{"formula": "low-density a-InGaZnO4 (ρ = 4.75 g/cm³)", "case": "Zn atom (bonded to 4 O at 1.91 to 2.09 Å), defect-free, quenched sample 1", "xc": "LAK on r2SCAN geometries", "remark": "such values missed their lab check; a learned potential made the glass", "QCC C_Q for Zn-67 [MHz]": -25.7}
{"formula": "amorphous In-Ga-Zn-O (In:Ga:Zn = 1:3:6)", "case": "Zn atom (bonded to 4 O at 1.94 to 2.06 Å), defect-free, quenched sample 1", "xc": "r2SCAN with semicore states", "remark": "such values missed their lab check; a learned potential made the glass", "QCC C_Q for Zn-67 [MHz]": -20.0}